Calculated properties

amorphous In-Ga-Zn oxide (In:Ga:Zn = 2:1:2), Ga atom (bonded to 5 O at 1.88 to 2.06 Å), defect-free, quenched sample 7; r2SCAN with semicore states (remark: such values missed their lab check; a learned potential made the glass); nuclear quadrupole coupling constant C_Q of ⁷¹Ga: -17.9 MHz
monoclinic HfO2 (P21/c), Ca on Hf's site next to a vacancy of O, charge +1, spin 1/2, on the O site with 3 Hf at a mean 2.08 Å, about C1 symmetry, nucleus: O with 3 Hf at 2.02 to 2.15 Å, 2.93 Å from the atom with the most spin; r2SCAN on HSE06 geometries (remark: this charge is never the stable one); electric quadrupole interaction constant eQV_zz/h of O-17: -0.94 MHz; net spin within the atom's Voronoi cell: 0.031 electrons
diamond cubic silicon, Cl at an interstitial site (Clᵢ), charge 0, spin 1/2, about C2 symmetry, nucleus: Si with 4 Si at 2.36 Å, 5.04 Å from the atom with the most spin, mean of 2 alike; DD-PBE0 on HSE06 geometries (remark: the cell is far too small for this state; sensitive to the k-mesh); net spin within the atom's Voronoi cell: 0.004 electrons
molybdenum (Im3̄m, #229), (210) face, 15.5 Å thick slab, stepped cleavage, 3.15 × 14.09 Å surface cell, Mo atom 0.66 Å below the topmost atom; DFT-r2SCAN (remark: r2SCAN probably overstates the clean faces' magnetism); QTAIM atomic charge: -0.13 e; nearest-neighbour Mo-Mo distance: 2.547 Å
α-cristobalite SiO₂(101) surface with 4.9 NH₂ groups per nm², etch step (*O)3Si(NH2) + HF(g) → (*O)3SiF + NH3(g) (HF replacing NH2, with a neighbouring group of the surface as the proton's relay), computational cell spanning 1.63 nm² in the surface plane; r2SCAN+rVV10 (remark: the surface is metastable, as it has a lower form); change in perpendicular dipole moment per cell from the starting surface to the end of the step (positive towards the vacuum, any evolved gas removed): -0.31 e Å
the reaction Zr(MeCp)2(CH3)* → Zr(MeCp)2* + CH3* on Si-terminated ZrSi2(021) (axes c < a < b); harmonic transition-state theory on rev-vdW-DF2 (remark: this method missed its lab check on barriers; the barrier may be too low, as DFT didn't follow the whole path); log10 of the forward rate constant in s⁻¹ at 200 °C: 8.1; log10 of the forward rate constant in s⁻¹ at 300 °C: 9.0; log10 of the forward rate constant in s⁻¹ at 400 °C: 9.7; log10 of the backward rate constant in site⁻¹ s⁻¹ at 300 °C and unit coverages: -2.0
a-InGaO (In:Ga = 1:5), O atom (bonded to 1 In and 2 Ga at 1.84 to 2.17 Å), pristine structure from quench run 3; r2SCAN with semicore states (remark: such values missed their lab check; a learned potential made the glass); ¹⁷O quadrupole coupling constant (C_Q): 5.55 MHz
a-InGaO (In:Ga = 1:2), O atom (bonded to 2 In and 1 Ga; to 3 In and 1 Ga without the defect; 3.96 Å from the defect) at an O vacancy holding one H (charge -1; as H on metal; the missing O was bonded to 3 In and 1 Ga; nearest metals Ga at 1.8 Å, In at 2.2 Å, In at 2.4 Å, In at 2.7 Å and Ga at 2.8 Å); LAK on r2SCAN geometries (remark: such values missed their lab check; a learned potential made the glass; metals trap two of the electrons, and in HSE06 such forms are almost never as stable as charge +1; includes a lasting rearrangement of the glass); ¹⁷O quadrupole coupling constant (C_Q): 5.21 MHz
a-InZnO (In:Zn = 1:2), O atom (bonded to 3 In and 1 Zn; 3.52 Å from the defect) at an O vacancy (charge +2; the missing O was bonded to 4 Zn; nearest metals Zn at 2.0 Å, Zn at 2.1 Å, Zn at 2.3 Å, Zn at 2.5 Å and Zn at 3.5 Å); HSE06 on r2SCAN geometries (remark: such values missed their lab check; a learned potential made the glass; includes a lasting rearrangement of the glass); ¹⁷O quadrupole coupling constant (C_Q): -2.56 MHz
cubic yttrium oxide, Hf–H defect pair (Hf_Y–Hᵢ), charge -1, spin 1/2, on the Y site with 6 O at a mean 2.28 Å, about C1 symmetry, nucleus: Y with 6 O at 2.27 to 2.36 Å, 3.81 Å from the atom with the most spin; r2SCAN on HSE06 geometries (remark: hardly checked against measurements for such a metal; the orbital term is left out, and may be large; the isotropic part lacks core polarization); isotropic part of the ⁸⁹Y hyperfine tensor: -28.7 MHz; ⁸⁹Y dipolar hyperfine coupling constant T (A∥ = A_iso + 2T): -1.43 MHz
β-Si3N4(0001) with 6.0 OH and 6.0 NH per nm², N atom (in C10H31N5Ta, which has no bond to the surface; bonded to H, 2 C and Ta; donating an H bond to O) of reacted Ta(NMe2)5 (turned into C10H31N5Ta (with H from the slab, with no bond to the surface)), coverage 0.67 per nm²; r2SCAN on r2SCAN+rVV10 geometries (remark: the surface is metastable, as it has a lower form; other products may be lower); Q_Bader of N (ground state): -1.26 e; net Bader charge of the core-ionized nitrogen atom, core-hole charge included: -1.23 e; ΔN_Bader of the adsorbate (core-hole state minus ground state, overestimates charge transfer): 0.10
boron nitride, recoiling N atom, hexagonal BN structure, bonded to 3 B, 192-atom cell at 0 K, at r2SCAN+rVV10's lattice, kicked about 3° off [-1010], 3° from pointing at a bonded neighbour, on a line that passes 0.1 Å from the B atom 1.4 Å ahead; r2SCAN molecular dynamics (remark: not checked against measurements); displacement threshold energy Ed for creating a stable defect of any kind: 84.8 eV; Ed (Frenkel defect, not necessarily of the primary knock-on atom): 84.8 eV
initially bare GaN(10-10), after adsorbing 12.2 Cl per nm², 0.99 nm² cell; r2SCAN+rVV10 (remark: a rebuilt layer, which a real surface needn't reach); mean net atomic charge (Bader) of added Cl with 2 Ga neighbors: -0.56 e; ⟨d(Cl–Ga)⟩ for added Cl bonded to 2 Ga: 2.296 Å
hydroxylated α-Al₂O₃(0001) surface with 15.3 bridging OH groups per nm², band of the O-H stretch of weakly hydrogen-bonded OH bonded to two Al (the higher in wavenumber of 2 such; one mode per cell) at the reacting site before the step O-SiMe3* + Al2Me6 → O-Al2Me5* + SiMe4 (earlier: SiMe3(NMe2) binds at O-H and loses NMe2 as HNMe2), cell covering 1.4 square nanometres; DFT-PBEsol (remark: such values missed their lab check in r2SCAN+rVV10); harmonic wavenumber: 3744 cm-1
clean Ir(111), ordered monolayer of the carboxylic acid C8H8O2 (R-COOH → RCOO* + ½ H2, R = benzyl), Γ = 3.93 molecules nm⁻², 2/cell; r2SCAN+rVV10 on rev-vdW-DF2 geometries (remark: not checked against measurements; a thicker slab probably binds a little more strongly); energy change per molecule on reaction of the gas with the uncoated surface (negative if energy is released): -1.61 eV
GaF₃(011̄2) surface at a six-coordinate site, reaction Ga* + 3 F* + C2H6(g) → Ga vacancy + GaF2(C2H5)(g) + HF(g) at a top Ga atom (originally bonded to 6 F), simulation cell with a 2.01 nm² cross-section parallel to the surface; HSE06-D3(BJ)//r2SCAN+rVV10 (remark: r2SCAN+rVV10 missed its lab check on which materials etch); ΔE_rxn per atom removed (overall reaction): 4.61 eV
IGZO (P2/m, #10), Al–vacancy defect pair (AlZn–VIn), ordered cation arrangement, at the In site with 6 O nearest neighbours, mean distance 2.19 Å, net magnetization 1 μB in charge state -1 and 0 μB in charge state -2; HSE06 + one-dimensional multiphonon theory (remark: from an extrapolated curve; near or past the s-wave limit, so it only shows fast capture; such values missed their lab check badly, and real capture can be far faster); direct multiphonon-emission cross section for valence-band hole capture at 300 K, q = -2: 1.5e-13 cm²; direct multiphonon-emission cross section for valence-band hole capture at 150 K, q = -2: 2.7e-13 cm²; direct multiphonon-emission cross section for valence-band hole capture at 450 K, q = -2: 9.8e-14 cm²; direct multiphonon hole capture coefficient at 300 K for the defect in charge state -2: 1.2e-06 cm³/s; thermal activation energy of σp near 300 K, hole capture by the defect in charge state -2: -0.02 eV
SiF₃* on Rh(100); r2SCAN+rVV10//rev-vdW-DF2 (remark: the same calculation in rev-vdW-DF2 missed its lab check); formation energy relative to HF(g), SiH₄(g) and H₂(g): -5.48 eV
zinc-blende gallium arsenide (F4̄3m, #216), Au dopant on a Ga site (AuGa), charge 0, spin 1, about C3v symmetry, nucleus: Ga with 4 As at 2.45 to 2.47 Å, 3.99 Å from the atom with the most spin, mean of 6 alike; r2SCAN on HSE06 geometries (remark: the ground state is unsure; sensitive to the k-mesh); net spin within the atom's Voronoi cell: 0.017 electrons
hydroxylated m-ZrO₂(1̄11) slab with 4.5 bridge-bonded OH per nm² of surface, C atom (bonded to 3 H and In, and to Zr of the surface) of intact adsorbed InMe3, coverage 0.75 × 10¹⁴ cm⁻²; r2SCAN on r2SCAN+rVV10 geometries (remark: a bond of the surface opens); Q_Bader of C (ground state): -0.48 e; net Bader charge of the core-ionized carbon atom, core-hole charge included: -1.22 e; ΔN_Bader of the adsorbate (core-hole state minus ground state, overestimates charge transfer): 0.17
HfZrO4 (Pc), Sb on Hf's site, net spin 0 μB at charge -3 and 1 μB at charge -4, in a metastable form at charge -4; DFT-r2SCAN (remark: one charge is never the lowest (negative U); the same atoms are lower as another defect; one charge would lose its carrier to a band; such energies were too low in their lab check); vertical absorption energy for exciting an electron from the defect at charge -4 to the conduction band: 1.17 eV
bcc W Σ3 (112)[11̄0] coherent twin boundary with Zn at the boundary, replacing W, 2.71 solute atoms per nm²; r2SCAN + Landauer transport (remark: this method missed its lab check on pure metals' clean boundaries; the functionals differ widely on the added resistance; may not be converged); solute-induced increase in specific grain boundary resistance: 0.409 fΩ m²; Sharvin-corrected specific resistance: 1.40 fΩ m²; mean electron reflectance: 54.0 %; areal Landauer conductance: 0.3847 ×10¹⁵ S/m²
rutile TiO2 (P42/mnm), Tc on Ti's site, charge +1, spin 1, about C2 symmetry, nucleus: Ti with 6 O at 1.93 to 1.99 Å, 3.58 Å from the atom with the most spin, mean of 2 alike; DD-PBE0 on HSE06 geometries; net spin within the atom's Voronoi cell: 0.016 electrons
AbC BcA parallel bilayer, CdI₂-type ZnCl₂ on PtS₂, stacking order: bottom → top, anions: uppercase, in-plane lattices: strained to match; rev-vdW-DF2 (remark: not checked against measurements); valence-band maximum (VBM) vs. vacuum above the slab: -6.396 eV; vacuum-aligned CBM (top-side vacuum reference): -4.659 eV
ferroelectric orthorhombic (Pca2_1) HfO₂ (001) film sandwiched between short-circuited VO₂-terminated SrVO₃(001) electrodes, film of 8 cation planes, cubic perovskite SrVO₃ strained to match the film, sharp interfaces with a single domain, polarization referenced to cubic fluorite; HSE06 band edges on the r2SCAN+rVV10 line-up (remark: this method missed its lab check; the electrode is strained by up to 7.2%; an electrode reconstructed; sensitive to spin); Φn (P pointing away from the interface): 2.82 eV; φBn at the interface where P points from the film into the electrode: 3.67 eV; Φp (P pointing away from the interface): 3.36 eV; hole barrier Φh at the interface with positive bound polarization charge: 2.50 eV
bare (100) facet of NiO, ligand transfer O* + SF4 → O-SF3* + F*, which hands F to a top Ni atom (originally bonded to 5 O), simulation cell with a 1.38 nm² cross-section parallel to the surface; rev-vdW-DF2//r2SCAN+rVV10 (remark: not checked against measurements); adsorption energy before reaction (negative if bound): -0.81 eV; reaction energy referenced to the separated reactants: -0.77 eV
O-site Cl dopant in a-Ga₂O₃, O site, d(Ga–O) = 1.79, 1.86, 1.98 Å in the defect-free cell; HISS (remark: a learned potential made the glass; not checked against measurements; one site in one model); reaction energy for filling the oxygen vacancy with ½Cl₂ (charge state 0 → +1, Fermi level at the CBM, negative if favorable): -0.32 eV
amorphous Al₂O₃ on an amorphous In₃GaZn₂O₈ substrate, Zn atom (bonded to 4 O at 1.92 to 2.26 Å; 2.6 Å from the defect's centre; 0.9 Å into the amorphous In3GaZn2O8 from the interface) at an O vacancy (charge +2; 0.4 Å into the amorphous Al2O3 from the interface) in a stack; DFT-HSE06 (remark: one small model of the interface; includes a wider rearrangement of the stack); ground-state intrinsic atomic orbital (IAO) charge on the zinc atom: 1.54 e
amorphous In-Ga-Zn-O (In:Ga:Zn = 1:4:1), Ga atom (with a share of the trapped electrons; neighbours O at 1.86, 1.87 and 2.03 Å; nearest metal Ga at 2.60 Å; 2.44 Å from the defect) at interstitial H (charge -1; as a hydroxyl; nearest metals Ga at 2.4 Å, Ga at 2.4 Å, Ga at 2.5 Å, In at 2.6 Å and Ga at 2.8 Å); DFT-r2SCAN (remark: such values missed their lab check; a learned potential made the glass; metals trap two of the electrons, and in HSE06 such forms are almost never as stable as charge +1; includes a lasting rearrangement of the glass); nuclear quadrupole coupling constant C_Q of ⁷¹Ga: 27.5 MHz; quadrupole asymmetry parameter η: 0.52
clean Ru(0001), band of the Ru-C stretch of CH bonded to two C and Ru (mixed with the skeletal bend at CH bonded to two C and Ru; the higher in wavenumber of 2 such; one mode per cell) at the reacting site after the step RuCp2 → Ru(C5H5)* + C5H5*, cell covering 1.0 square nanometres; r2SCAN+rVV10 (remark: such values missed their lab check in r2SCAN+rVV10; the product may have lower forms); harmonic wavenumber: 390 cm-1; harmonic frequency with H replaced by D: 377 cm-1
an isolated pair of neutral Hf and Tl atoms, lowest electronic state found; scalar-relativistic r2SCAN; E_HOMO at R = 0.45 Å: -3.28 eV; E_HOMO at R = 0.5 Å: -3.83 eV; E_HOMO at R = 0.6 Å: -4.01 eV; E_HOMO at R = 0.7 Å: -4.29 eV; E_HOMO at R = 0.8 Å: -4.21 eV; E_HOMO at R = 0.9 Å: -4.11 eV
hafnium silicate (I4₁/amd, #141), Sc dopant on a Hf site (ScHf), charge 0, spin 1/2, about C1 symmetry, nucleus: Sc with 8 O at 2.08 to 2.71 Å, part of the defect, 2.71 Å from the atom with the most spin; DD-PBE0 on HSE06 geometries (remark: not checked against measurements; a lower, rearranged state exists); nuclear quadrupole coupling constant of ⁴⁵Sc: -20.7 MHz